Relaxed structures from a DFT study of interstitial Cl near the interface of amorphous SiO2 on amorphous InGaZnO4

They can include metastable forms and reference structures, such as a clean host or a free molecule. Learned potentials proposed many of the starting structures, and made any amorphous part.

A periodic cell (ClGa40In40O300Si70Zn40, charge -1), relaxed in HSE06:
491
Lattice="11 11 0 -11 11 0 0 0 26.3236" pbc="T T T"
Si -1.541 10.069 0.083
Cl -10.634 11.229 0.086
O -3.208 9.954 0.244
Si 9.194 9.972 0.211
O 7.583 9.37 0.329
O -1.052 11.535 0.357
O -4.061 12.89 0.421
O 6.569 12.946 0.431
O 1.543 7.534 0.472
O -6.257 14.547 0.549
O 4.628 14.907 0.531
Zn -2.288 2.288 0.613
Zn 0.444 5.833 0.614
Zn -1.972 13.131 0.558
Zn 0.376 16.89 0.645
O 1.515 18.591 0.569
O 2.11 2.757 0.737
Ga 6.593 11.096 0.738
Ga -4.542 11.169 0.732
O 8.581 11.415 0.671
O 2.193 13.59 0.73
In 5.225 5.614 0.8
O 2.344 10.56 0.833
In -5.58 5.874 0.933
O -1.457 6.054 0.998
O -1.547 17.191 0.956
O -4.263 7.467 1.06
O 6.342 7.274 1.183
O -0.885 9.026 1.157
O -7.752 10.848 1.277
O -1.056 20.035 1.314
In -2.704 18.645 1.776
In -2.332 7.629 1.88
Ga 0.934 8.693 1.954
In -9.289 12.084 2.02
Zn 3.011 14.946 1.986
Ga 0.804 19.653 2.045
O -1.887 14.266 2.118
O -2.003 3.294 2.209
Zn 2.879 3.875 2.171
In 1.97 12.055 2.192
O 1.039 15.79 2.21
O 1 4.792 2.277
O -4.982 10.811 2.45
O 6.095 10.764 2.471
O 4.227 5.312 2.664
Zn 4.653 9.391 2.704
Zn -6.545 9.518 2.661
O 4.315 16.46 2.688
O 2.71 8.46 2.829
Ga -0.379 3.677 2.906
O -8.351 8.512 2.876
Ga -0.28 14.624 2.873
O -0.05 7.496 3.124
O -10.184 10.333 3.065
O 0.783 10.274 3.1
O -4.986 13.864 3.181
O 5.969 13.877 3.209
O -0.011 18.45 3.206
O 0.37 2.06 3.306
O 0.478 13.024 3.298
Zn -3.12 13.499 3.346
O 3.555 10.93 3.384
O -7.909 13.297 3.401
O 3.136 13.555 3.432
Zn 7.824 13.532 3.5
O 8.078 8.515 3.647
O -2.822 8.58 3.642
Zn 3.646 6.976 3.72
Zn -3.57 10.334 3.793
Ga -5.453 15.526 3.787
Ga 5.527 15.55 3.812
Zn 3.644 18.055 3.786
Zn 7.426 10.304 3.868
O -3.998 16.613 3.918
O -3.997 5.628 3.962
Zn 0.75 5.935 3.999
In -5.926 12.238 4.016
In 5.065 12.205 4.005
Zn 0.803 16.878 3.977
Ga 2.26 9.86 4.149
O -2.39 11.877 4.11
O -5.841 8.208 4.214
Ga -8.801 9.879 4.225
O -7.142 10.615 4.189
O 8.519 11.876 4.245
O 5.096 8.206 4.275
O -0.699 4.557 4.548
O -0.655 15.499 4.524
In -0.349 11.634 4.621
In -0.405 0.655 4.652
In -1.074 8.198 4.802
In -1.151 19.113 4.783
Zn -4.195 7.427 4.89
Zn 6.784 7.382 4.862
O 2.413 6.158 4.952
O 2.419 17.142 4.975
Ga -8.456 13.133 5.179
Ga 2.564 13.208 5.161
O 6.169 10.892 5.287
O -4.656 11.014 5.286
In -2.637 4.969 5.433
O -9.369 11.559 5.438
O 1.735 11.571 5.39
O -6.259 15.597 5.446
In -2.611 15.922 5.371
O 4.746 15.593 5.48
O -3.736 14.175 5.613
O 7.275 14.173 5.616
O 2.607 9.027 5.715
O -0.474 9.876 5.729
O -0.652 20.856 5.651
O -8.63 8.969 5.773
Zn -6.014 9.495 5.756
O -2.419 6.986 5.855
O -6.741 12.942 5.915
O 4.257 12.885 5.897
O -2.494 17.927 5.859
Zn 5.035 9.324 5.971
O 0.182 7.033 6.112
O 0.096 17.976 6.14
O 1.841 3.556 6.17
O -0.94 1.88 6.316
Zn -0.146 3.659 6.341
Ga 3.123 4.962 6.29
In -3.093 12.242 6.306
O -0.924 12.85 6.293
O 1.856 14.548 6.26
Ga 3.134 15.974 6.306
In 7.897 12.25 6.364
Zn -0.151 14.642 6.359
Ga 1.894 7.532 6.521
Ga 1.786 18.472 6.586
Ga -5.386 14.509 6.722
Ga 5.633 14.528 6.747
O -4.794 7.995 6.937
O 6.189 7.971 6.988
In 1.974 10.495 7.245
O -1.563 4.808 7.315
In -9.023 10.456 7.283
O -1.602 15.774 7.304
O 2.975 6.37 7.458
Ga -1.005 6.653 7.516
O -6.773 10.161 7.482
O -2.829 10.562 7.519
O 8.115 10.554 7.536
O 2.885 17.323 7.507
Zn -0.979 9.853 7.611
O 4.231 10.159 7.566
Ga -6.52 11.98 7.632
Ga 4.486 11.979 7.637
O -4.897 12.842 7.616
O 6.109 12.846 7.617
Ga -1.061 17.612 7.551
Zn -1.015 20.844 7.559
O -4.415 4.924 7.681
O -4.479 15.897 7.713
Ga -3.498 8.883 7.861
Ga 7.481 8.869 7.919
O -7.064 14.893 7.9
O 3.984 14.882 7.908
O 1.586 8.63 8.191
O -8.283 12.254 8.165
O 2.727 12.263 8.169
Zn -0.665 1.657 8.332
O -1.801 8.153 8.265
Zn -0.678 12.65 8.33
O -1.827 19.145 8.261
O 1.553 19.608 8.272
Zn 5.659 6.619 8.382
Zn -5.279 6.666 8.37
O -10.732 10.972 8.427
Ga 2.37 14.019 8.448
Ga 2.379 3.004 8.495
O 0.307 10.994 8.461
O -2.537 13.233 8.451
O 8.466 13.243 8.466
Ga -3.052 4.039 8.617
Ga -3.07 15.024 8.598
O 0.55 3.265 8.726
O 0.534 14.261 8.719
O 0.342 6.183 8.799
O 0.296 17.178 8.832
In 2.28 6.965 9.406
Ga -4.202 12.471 9.375
Ga 6.788 12.493 9.4
In 2.264 17.949 9.449
O -6.658 7.619 9.491
O 4.337 7.635 9.512
O -4.182 9.11 9.581
O 6.815 9.116 9.634
In -6.28 9.605 9.639
Ga -0.228 4.687 9.654
In 4.724 9.622 9.702
O -5.996 11.69 9.659
O 5.007 11.717 9.684
Ga -0.247 15.665 9.669
Zn -6.182 15.087 9.808
Zn 4.803 15.086 9.819
O -4.402 14.286 9.939
O 6.599 14.313 9.938
O -2.08 15.862 9.941
O -2.057 4.87 9.953
Zn 0.91 9.637 9.986
Zn 0.884 20.612 9.987
O 3.087 14.014 10.247
O -7.883 13.993 10.271
O -4.69 6.146 10.438
O -4.71 17.129 10.447
O 3.487 5.548 10.57
O 3.492 16.55 10.593
O -8.152 10.102 10.734
O 2.846 10.118 10.752
O -3.358 11.715 10.822
O 7.643 11.734 10.837
In -2.681 9.695 10.864
In 8.324 9.722 10.896
O -0.711 10.328 10.861
O 10.293 10.341 10.867
In -7.835 12.091 11.017
In 3.151 12.117 11
O 1.386 7.988 11.105
O 1.376 18.981 11.132
Ga -3.064 5.829 11.232
Ga -3.076 16.82 11.229
O 0.537 4.956 11.32
Ga -6.21 6.728 11.312
Ga 4.775 6.726 11.318
O 0.524 15.944 11.33
O -1.225 2.482 11.459
Zn 2.372 4.27 11.533
O -1.235 13.477 11.45
Zn 2.36 15.268 11.536
O -2.001 7.247 11.686
O -2.01 18.231 11.698
In -3.267 13.643 11.79
In 7.747 13.653 11.812
Ga -0.402 0.877 11.874
Ga -0.414 11.869 11.86
O 1.296 1.563 12.008
O 1.283 12.559 12.002
O -6.257 8.462 12.072
O 4.741 8.471 12.074
In 0.132 6.893 12.353
O -5.273 13.483 12.369
O 5.735 13.497 12.365
In 0.124 17.88 12.369
Zn -0.422 3.823 12.619
O -3.389 4.62 12.586
Zn -0.441 14.812 12.623
O -3.392 15.607 12.583
In -8.303 8.89 12.726
In 2.697 8.902 12.73
O -3.43 9.476 12.787
O 7.576 9.481 12.814
O 4.573 5.693 13.077
O -7.379 12.113 13.086
O 3.622 12.134 13.068
O 4.582 16.693 13.081
O 2.201 6.845 13.393
O -1.059 11.021 13.437
O 9.942 11.023 13.44
O 2.199 17.836 13.395
O 2.468 4.157 13.467
Zn -2.481 7.907 13.52
Ga -5.24 9.182 13.516
Ga 5.76 9.188 13.522
Si 5.132 12.533 13.547
O 2.474 15.151 13.467
Zn -2.488 18.895 13.527
Si -5.869 12.523 13.557
O -0.738 5.479 13.662
O -0.589 8.366 13.722
O -5.055 11.118 13.673
O 5.94 11.125 13.669
Zn -3.077 11.187 13.743
O -0.729 16.466 13.677
O -0.595 19.364 13.722
O -9.619 10.101 13.767
O 1.381 10.109 13.775
Zn 7.92 11.188 13.783
Si 3.129 5.61 13.901
In -5.031 15.206 13.889
In 5.972 15.216 13.896
Si 3.134 16.606 13.897
In 1.928 2.05 14.013
In 1.919 13.045 14.002
O -2.759 13.084 14.013
O 8.251 13.083 14.023
O -0.117 2.677 14.154
Si -0.151 9.855 14.169
O -0.127 13.669 14.155
Si -0.15 20.852 14.165
O -4.309 7.774 14.413
O 6.672 7.766 14.411
O -6.906 9.212 14.51
O 4.1 9.223 14.52
O -5.876 13.53 14.791
O 5.136 13.531 14.788
Si -1.506 2.535 14.983
Si -1.52 13.534 14.979
Si -1.222 5.438 15.2
Si -1.225 16.437 15.211
O -2.321 6.628 15.427
O -2.333 17.623 15.409
O -1.887 4.011 15.547
O -4.628 5.311 15.517
O 3.43 5.63 15.49
O -4.638 16.301 15.512
O 3.43 16.636 15.486
Si -3.966 6.729 15.622
O -1.889 15.008 15.553
Si -3.976 17.72 15.615
O -0.614 10.014 15.733
O -0.609 21.01 15.729
O -8.898 12.983 15.991
O 2.112 12.981 15.975
O 0.055 5.671 16.144
Si -6.926 9.684 16.071
Si 4.087 9.692 16.082
O -1.234 1.542 16.225
O -1.26 12.54 16.22
O 0.034 16.697 16.17
O -5.608 10.594 16.271
O 5.404 10.605 16.289
O 7.922 10.797 16.447
O -8.233 10.501 16.517
O 2.774 10.501 16.525
O -3.089 10.769 16.456
Si -1.484 11.006 16.659
Si 9.532 11.006 16.66
Si 3.611 5.118 17.019
O -4.32 7.393 17.048
O 6.691 7.379 17.047
Si 3.603 16.121 17.012
O -6.753 8.444 17.075
O 4.27 8.452 17.083
Si 2.486 11.983 17.148
O -6.593 14.739 17.083
O 4.392 14.737 17.062
Si -4.476 11.188 17.226
Si 6.541 11.204 17.237
Si -8.515 11.979 17.157
O -4.676 12.783 17.387
O 6.322 12.797 17.41
O 2.114 4.955 17.639
Si 0.595 5.502 17.641
O 2.108 15.973 17.636
Si 0.599 16.545 17.659
Si -5.718 7.494 17.86
Si 5.3 7.495 17.866
Si -6.022 13.52 17.942
Si 4.964 13.533 17.941
O 4.477 6.117 17.96
O -7.196 12.412 18.012
O 3.798 12.419 18.011
O 4.474 17.109 17.958
O -1.084 10.79 18.198
O 9.936 10.756 18.194
O 1.29 11.895 18.232
O 0.569 6.986 18.291
O -9.7 11.879 18.254
O 0.599 18.042 18.289
O -0.39 4.537 18.495
O -0.376 15.589 18.533
O -4.518 10.531 18.7
O 6.544 10.539 18.709
Si -0.059 0.684 19.071
Si -0.064 11.715 19.058
O -0.88 2.058 19.293
O -5.261 8.082 19.304
O 5.782 8.091 19.303
O -0.852 13.103 19.308
O -5.612 14.072 19.416
O 5.34 14.114 19.41
O 2.621 8.138 19.542
O 2.623 19.192 19.604
Si 1.203 7.375 19.707
Si 1.201 18.424 19.723
Si -0.637 3.569 19.764
Si -0.623 14.614 19.794
Si -5.092 9.6 19.875
Si 5.906 9.622 19.865
O 4.369 10.003 20.222
O -6.594 9.993 20.363
O 3.156 3.919 20.463
O 1.464 6.023 20.538
O 0.223 8.375 20.51
O -10.741 11.014 20.497
O 0.258 11.018 20.469
O 3.117 14.952 20.528
O 1.45 17.059 20.525
O 0.204 19.391 20.549
O 0.672 3.538 20.693
O -1.876 4.081 20.693
Si -6.255 14.825 20.674
Si 4.708 14.846 20.685
O -1.874 15.128 20.706
O 5.248 5.36 20.829
Si 3.371 8.871 20.78
O 0.66 14.592 20.759
Si -7.636 8.877 20.877
O 5.218 16.373 20.863
Si 1.827 4.559 21.087
Si 1.806 15.629 21.147
O -4.159 9.742 21.171
O 6.716 9.805 21.235
Si 0.658 9.718 21.318
Si 0.624 20.724 21.383
O 2.242 9.631 21.642
O -6.915 7.703 21.741
O 4.113 7.72 21.654
O -8.792 9.622 21.732
Si 5.049 6.454 22
O -5.931 14.013 22.029
O 5.034 14.001 22.012
Si -5.963 6.437 22.063
Si -2.151 3.952 22.283
O 6.532 6.966 22.325
Si -2.133 14.984 22.297
O -4.467 6.934 22.35
O -3.363 13.986 22.555
O 7.595 13.991 22.57
O 1.97 4.712 22.679
O -0.068 9.765 22.736
Si -4.119 10.322 22.696
O 1.938 15.896 22.73
O -2.033 8.012 22.811
Si 6.765 10.356 22.776
O -4.832 11.772 22.768
O -0.15 20.788 22.781
O 6.091 11.823 22.928
O -2.077 19.028 22.916
O -0.808 3.453 23.016
O -2.447 5.399 22.994
O -2.544 10.592 23.02
O 8.355 10.607 23.041
Si -4.797 13.363 22.971
Si 6.143 13.425 23.019
O -0.773 14.509 23.018
O -2.466 16.414 23.03
Si -3.111 6.88 23.183
Si -3.161 17.886 23.23
O 4.386 5.687 23.286
Si -1.484 9.438 23.385
Si 9.427 9.484 23.447
O 4.404 16.655 23.357
O -4.713 9.265 23.729
O 6.154 9.317 23.814
Si 2.928 5.226 23.854
Si 2.936 16.234 23.945
O 2.269 6.56 24.516
O -5.131 13.724 24.51
O 5.776 13.951 24.503
Si -0.332 3.525 24.566
Si -0.355 14.528 24.585
O 0.946 2.562 24.708
O -3.384 6.917 24.787
O 0.818 13.441 24.81
O 2.967 14.86 24.821
O 2.438 17.57 24.751
O -3.512 17.881 24.814
O 3.075 3.971 24.879
O -1.248 9.379 24.971
O -1.401 20.503 25.042
O 2.899 9.201 25.085
O 3.118 12.054 25.131
O -0.097 5.036 25.153
O -0.067 16.016 25.204
O -7.838 12.142 25.254
O -1.779 14.218 25.327
O -1.713 3.172 25.378
O -8.141 9.341 25.383
Si 2.319 13.476 25.44
Si 2.384 2.592 25.472
In -2.28 5.288 25.634
Si 2.696 7.669 25.623
In 6.022 8.359 25.614
In -4.702 8.506 25.6
In -2.304 16.285 25.638
Si 2.773 18.757 25.829
Si 3.331 10.589 25.887
O -5.842 10.43 25.974
Si -7.474 10.718 26.01
O 4.206 7.185 26.066
Si -4.93 14.119 26.063
Si 5.909 14.267 26.086
O -4.123 15.527 26.22
O -4.097 4.566 26.31
O -6.682 7.43 26.303
O 4.937 10.33 26.283
